{"formula": "CdTe (cadmium telluride)", "case": "As–P defect pair (As_Te–P_Te), charge +2, C1 symmetry, local vibrational mode: the highest of 5 found about its light atoms, mainly a stretch of As-P", "xc": "DFT-r2SCAN", "remark": "the defect has a further local mode, which wasn't calculated", "harmonic wavenumber [1/cm]": 328, "harmonic vibrational frequency (64-site supercell, single k-point) [1/cm]": 328}
{"formula": "gaseous RuEt", "case": "name: ethylruthenium", "xc": "G0W0@ωB97X-D3(BJ)//ωB97X-D3(BJ)", "remark": "not checked against measurements; a species has a lower, rearranged form", "negative of the energy of occupied level 7 relative to vacuum, counted from the highest, degenerate levels grouped [eV]": 12.1, "negative of the energy of occupied level 8 relative to vacuum, counted from the highest, degenerate levels grouped [eV]": 12.4, "negative of the energy of occupied level 9 relative to vacuum, counted from the highest, degenerate levels grouped [eV]": 14.0, "negative of the energy of occupied level 10 relative to vacuum, counted from the highest, degenerate levels grouped [eV]": 14.7, "negative of the energy of occupied level 11 relative to vacuum, counted from the highest, degenerate levels grouped [eV]": 19.3, "negative of the energy of occupied level 12 relative to vacuum, counted from the highest, degenerate levels grouped [eV]": 23.2}
{"formula": "wurtzite GaN", "sg": "P63mc", "case": "Zn on Ga's site next to a vacancy of Ga, net spin 2 μB at charge -2 and 1 μB at charge -3, in a metastable form at charge -3", "xc": "DD-r2SCAN", "remark": "the pair isn't bound at some charges", "ΔQ (-2/-3) [amu^½ Å]": 1.70, "largest atomic displacement between the -2 and -3 charge states [Å]": 0.11}
{"formula": "the reaction N2O* → NO* + N* on Ir(111) precovered with 1.9 hfac per nm²", "case": "1.61 nm² cell, hfac: hexafluoroacetylacetonate", "xc": "r2SCAN+rVV10//rev-vdW-DF2", "remark": "the same calculation in rev-vdW-DF2 missed its lab check on clean surfaces' barriers; the barrier may be far too high, as the top wasn't joined to the reactant; no saddle, as the path falls straight to the products", "peak energy of the proposed reaction pathway with respect to the adsorbed reactant [eV]": 0.48, "maximum energy along the proposed path relative to the separately adsorbed products [eV]": 1.70, "peak energy of the proposed reaction pathway with respect to the gaseous reactant [eV]": -0.25}